Simulation summary

Cu (Fm-3m), randomly placed Nb atoms on Cu sites, 5.8 per 100 lattice sites, atoms at rest, averaged over directions
functional: LDA + Kubo-Greenwood on PBEsol geometries
electrical resistivity in the T → 0 limit: 88.4 micro-ohm cm
residual electrical resistivity normalized by defect concentration: 15 μΩ cm per % of sites

N-covered W(110) at a coverage of 7.1 N atoms/nm², starting from the clean surface, surface area of 0.85 nm² per cell
functional: r2SCAN+rVV10
remark: from a provisional projection
⟨ICOHP⟩ of intact W–W back bonds, before modification, surface W sites taking up 2 added N: -2.60 eV
mean ICOHP of the intact W–W back bonds after modification, for surface W bonded to 2 added N: -2.01 eV